Crystal & Case & Theory & Remark & Result \\
\hline
V_Si near the SiO$_2$/Si(001) interface, model 3 & d = 4.8 Å into Si from interface 2, 4 bonded Si neighbours & r2SCAN meta-GGA & one site in one model; one charge is only metastable; a nearby site is lower; a lower state of another sort isn't counted; not converged with the cell's size; the same calculation in HSE06 missed its lab check & thermodynamic charge-state transition energy (+2/+1) from the top of the silicon valence band -0.26 eV; thermodynamic charge-state transition energy (+1/0) from the top of the silicon valence band -0.03 eV \\
interstitial hydrogen near the Si$_4$O$_5$N$_2$/Si(001) heterointerface & bonded to 1 N (charge +1) or 1 Si (charge -1), 0.9 Å into Si from interface 1 & r2SCAN meta-GGA & one site in one model; its depth differs with its charge; the same calculation in HSE06 missed its lab check & thermodynamic charge-state transition energy (+1/-1) from the top of the silicon valence band 0.72 eV \\
interstitial H near the interface of HfO2/SiO2 on Si(110) & 1.7 Å into the amorphous SiO2 from interface 4, the lower (110) face of Si against SiO2, bonded to 1 O at charge +1, bonded to 2 Hf at charge -1 & HSE06 hybrid DFT & one site in one model; a metastable level; the H stays a proton, with its electrons on the stack's own atoms; a charge may be bound only by the small cell; its depth differs with its charge; this method missed its lab check & thermodynamic charge-state transition energy (0/-1) from the top of the silicon valence band 0.34 eV; E$_{CBM}$(Si) − ε(0/-1) 0.79 eV; E$_t$ − E$_v$ (0/-1), a-HfO$_2$ 2.92 eV; trap level (0/-1) below E$_C$ of a-HfO$_2$ 2.63 eV; E$_t$ − E$_v$ (0/-1), a-SiO$_2$ 3.82 eV; trap level (0/-1) below E$_C$ of a-SiO$_2$ 3.65 eV \\
vacant O site near the interface of the Hf$_{0.5}$Zr$_{0.5}$O$_2$/SiO$_2$ stack on the (001) face of Si & 3.7 Å into the amorphous Hf0.5Zr0.5O2 from interface 3, the second interface of SiO2 with Hf0.5Zr0.5O2, at a site bonded to 2 Hf + 1 Zr & HSE06 hybrid DFT & one site in one model; a lower structure may be missing; this method missed its lab check & thermodynamic charge-state transition energy (+2/0) from the top of the silicon valence band 0.62 eV; E$_{CBM}$(Si) − ε(+2/0) 0.51 eV; E$_t$ − E$_v$ (+2/0), a-Hf$_{0.5}$Zr$_{0.5}$O$_2$ 3.85 eV; trap level (+2/0) below E$_C$ of a-Hf$_{0.5}$Zr$_{0.5}$O$_2$ 1.46 eV; E$_t$ − E$_v$ (+2/0), a-SiO$_2$ 4.48 eV; trap level (+2/0) below E$_C$ of a-SiO$_2$ 2.99 eV \\
interstitial H near the interface of Si3N4 on Si(001) & 1.3 Å into the amorphous Si3N4 from interface 2, bonded to 1 N at charge +1, bonded to 1 Si at charge -1 & TASK & one site in one model; one charge is only metastable; a lower state of another sort isn't counted; the defect moves or rebonds away from this site; the same calculation in HSE06 missed its lab check & thermodynamic charge-state transition energy (+1/0) from the top of the silicon valence band 2.30 eV \\
an O vacancy with added 2 H near the interface of HfO2 on Si(001) & 0.3 Å into the amorphous HfO2 from interface 1, the upper (001) face of Si against HfO2 & r2SCAN meta-GGA & one site in one model; one charge is only metastable; the passivant doesn't stay bonded at the defect; its depth differs with its charge; the same calculation in HSE06 missed its lab check & thermodynamic charge-state transition energy (+4/+3) from the top of the silicon valence band -0.16 eV; thermodynamic charge-state transition energy (+4/+2) from the top of the silicon valence band -0.37 eV; thermodynamic charge-state transition energy (+3/+2) from the top of the silicon valence band -0.59 eV; thermodynamic charge-state transition energy (+2/+1) from the top of the silicon valence band 1.81 eV \\
vacant Si site near the interface between a pseudomorphic Si$_{0.75}$Ge$_{0.25}$ layer and its Si(001) substrate & at a depth of 7.6 Å in the Si$_{0.75}$Ge$_{0.25}$ from interface 1, with 1 Ge + 3 Si as nearest neighbors & HSE06 hybrid DFT & one site in one model; one charge is only metastable; this method missed its lab check & thermodynamic charge-state transition energy (+1/0) from the top of the silicon valence band 0.13 eV; E$_{CBM}$(Si) − ε(+1/0) 1.00 eV \\
Si$_2$N$_2$O/Si(001) interface with a nearby oxygen vacancy & 2.3 Å from interface 2 in a-Si$_2$N$_2$O, coordinated by 2 Si & r2SCAN meta-GGA & one site in one model; one charge is only metastable; includes a wider rearrangement of the stack; the same calculation in HSE06 missed its lab check & thermodynamic charge-state transition energy (+2/+1) from the top of the silicon valence band -0.27 eV; thermodynamic charge-state transition energy (+2/0) from the top of the silicon valence band -0.77 eV; thermodynamic charge-state transition energy (+1/0) from the top of the silicon valence band -1.27 eV \\
near-interfacial V_O (H added) in Al$_2$O$_3$/Si(001) & 0.2 Å into the amorphous Al2O3 from interface 1, the upper (001) face of Si against Al2O3 & HISS & one site in one model; a metastable level in HSE06; its depth differs with its charge; the same calculation in HSE06 missed its lab check & thermodynamic charge-state transition energy (0/-1) from the top of the silicon valence band 1.03 eV \\
threefold-coordinated Si atom bonded to two Si and one O, close to the interface of ZrO$_2$/SiO$_2$ on Si(001) & depth 0.5 Å in the Si, lower (001) face against SiO$_2$, interface 4 & TASK & one site in one model; the same calculation in HSE06 failed its lab check & thermodynamic charge-state transition energy (0/-1) from the top of the silicon valence band 0.80 eV \\